Computed values

We ran r²SCAN molecular dynamics on one impact of a neutral 25 eV Ar atom on α-cristobalite SiO2(101) with 4.9 single silanols per nm² (projectile launched perpendicular to the surface, aimed to miss hydrogen at height 0.1 Å by 0.60 Å and oxygen at depth 0.3 Å by 1.31 Å, 0 K substrate, negative depths lie above the highest host atom) (remark: the total energy wasn't well conserved; one trajectory, not a mean) and found that its projectile kinetic energy at 1.2 fs is 25.02 eV, its projectile kinetic energy at 7.1 fs is 24.94 eV, its projectile kinetic energy at 13 fs is 24.02 eV, its projectile kinetic energy at 19 fs is 19.97 eV, its projectile kinetic energy at 22 fs is 17.27 eV and its projectile kinetic energy at 26 fs is 14.76 eV.
We ran r²SCAN molecular dynamics on one impact of a neutral 25 eV He atom on chlorine-terminated silicon (100) in the 2×1 reconstruction (one Cl at each end of every dimer) (perpendicular incidence, target point 0.1 Å from the highest Si, line 0.75 Å from Cl lying 1.9 Å above the top and 0.10 Å from Si lying at the top, substrate at 0 K, depth zero at the host's highest atom and negative above it) (remark: one trajectory, not a mean) and found that its projectile kinetic energy at 0.4 fs is 24.98 eV, its projectile kinetic energy at 2.2 fs is 24.72 eV, its projectile kinetic energy at 4.2 fs is 22.64 eV, its projectile kinetic energy at 6.3 fs is 14.14 eV, its projectile kinetic energy at 9 fs is 14.04 eV and its projectile kinetic energy at 11.2 fs is 19.73 eV.
We ran r²SCAN molecular dynamics on one impact of a neutral 25 eV Kr atom on fluorinated monoclinic HfO2(-111), with 18.3 F per nm² (incident along the normal, on a line that passes 1.14 Å from F 1.0 Å above the top and 1.30 Å from Hf 0.5 Å below the top, slab at 0 K, depths below the host's highest atom, negative above it) (remark: the total energy wasn't well conserved; one trajectory, not a mean) and found that its projectile kinetic energy at 1.3 fs is 25.02 eV, its projectile kinetic energy at 9.8 fs is 24.91 eV, its projectile kinetic energy at 18.4 fs is 23.79 eV, its projectile kinetic energy at 27.1 fs is 19.54 eV, its projectile kinetic energy at 38.7 fs is 13.97 eV and its projectile kinetic energy at 52.8 fs is 5.86 eV.